DFT results

Within hybrid DFT (HSE06), N substituting for O complexed with Y substituting for La in A-La2O3 is found to have an acceptor ionization energy (0/-) of 2.36 eV and a trap depth E_c − E_t (0/-) of 2.95 eV. Within hybrid DFT (HSE06), V on Ga's site in GaAlSb2 [R3m] is found to have an acceptor ionization energy (0/-) of 0.73 eV and a trap depth E_c − E_t (0/-) of 0.32 eV. Within PBE0, As on Si's site in α-quartz SiO2 [P3221] is found to have a trap level E_t − E_v (+/-) of 4.78 eV. N substituting for O in trigonal BiSnSbO6 [P312] was studied in hybrid DFT (HSE06), where its acceptor ionization energy (0/-) equals 1.16 eV and its trap depth E_c − E_t (0/-) equals 2.28 eV. P substituting for Si in chalcopyrite MgSiAs2 [I-42d] was studied in hybrid DFT (HSE06) (remark: further charges may be stable), where its trap level E_t − E_v (+/-) equals 1.52 eV and its trap depth E_c − E_t (+/-) equals 0.29 eV. Co substituting for Mg in tetragonal Mg2Zn3SeS4 [I-4m2] was studied in hybrid DFT (HSE06), where its acceptor ionization energy (0/-) equals 3.23 eV and its trap depth E_c − E_t (0/-) equals 0.30 eV. Within DFT (r2SCAN), Ag on Zn's site next to Al on Zn's site in wurtzite ZnO [P63mc] is found to have a trap level E_t − E_v (+/0) of 0.11 eV. Interstitial Bi in monoclinic Bi6HfO8(PO4)2 [C2] was studied in hybrid DFT (HSE06), where its trap level E_t − E_v (3+/2+) equals 2.61 eV, its trap depth E_c − E_t (3+/2+) equals 1.51 eV, its trap level E_t − E_v (2+/+) equals 2.81 eV, its trap depth E_c − E_t (2+/+) equals 1.31 eV, its trap level E_t − E_v (+/-) equals 3.09 eV and its trap depth E_c − E_t (+/-) equals 1.03 eV. Within r2SCAN+rVV10 with HSE06 band edges, Mg substituting for La in orthorhombic TlLaGeSe4 [Pbca] is found to have a trap level E_t − E_v (+/0) of 0.22 eV, a donor ionization energy (+/0) of 1.77 eV, an acceptor ionization energy (0/-) of 0.33 eV and a trap depth E_c − E_t (0/-) of 1.66 eV. S vacancy in Ag2CdSiSe2S2 [C2] was studied in r2SCAN with HSE06 band edges, where its trap level E_t − E_v (2+/0) equals 0.32 eV, its trap depth E_c − E_t (2+/0) equals 1.40 eV, its acceptor ionization energy (0/-) equals 1.51 eV and its trap depth E_c − E_t (0/-) equals 0.20 eV. Cl substituting for C complexed with Ga substituting for Si in 4H-SiC was studied in DFT (r2SCAN), where its trap level E_t − E_v (2+/+) equals 1.72 eV, its trap level E_t − E_v (+/0) equals 2.08 eV, its acceptor ionization energy (0/-) equals 2.51 eV and its trap level E_t − E_v (-/2-) equals 2.70 eV. Within r2SCAN with HSE06 band edges, S substituting for O in orthorhombic Cs3IO5 [Cmcm] (on the 8g position, fractional coordinates 0.19, 0.75, 0.25) (remark: further charges may be stable) is found to have a trap level E_t − E_v (+/0) of 1.65 eV and a donor ionization energy (+/0) of 2.32 eV. Within r2SCAN+rVV10 with HSE06 band edges, H in an interstitial position in monoclinic ZrMo2O8 [C2/m] (remark: further charges may be stable) is found to have a trap level E_t − E_v (+/0) of 3.13 eV and a donor ionization energy (+/0) of 1.16 eV. F substituting for Se in monoclinic GeSeS [P2_1/c] was studied in hybrid DFT (HSE06), where its trap level E_t − E_v (+/0) equals 1.30 eV, its donor ionization energy (+/0) equals 1.31 eV, its acceptor ionization energy (0/-) equals 1.43 eV and its trap depth E_c − E_t (0/-) equals 1.18 eV. Li substituting for Hg in orthorhombic Hg2GeO4 [Fddd] was studied in r2SCAN+rVV10 with HSE06 band edges, where its acceptor ionization energy (0/-) equals 0.85 eV and its trap depth E_c − E_t (0/-) equals 1.43 eV. Ti vacancy in Mg2TiO4 [P4122] was studied in hybrid DFT (HSE06) (remark: further charges may be stable), where its acceptor ionization energy (0/-) equals 2.10 eV, its trap depth E_c − E_t (0/-) equals 3.14 eV, its trap level E_t − E_v (-/2-) equals 2.36 eV, its trap depth E_c − E_t (-/2-) equals 2.88 eV, its trap level E_t − E_v (2-/3-) equals 2.84 eV and its trap depth E_c − E_t (2-/3-) equals 2.39 eV.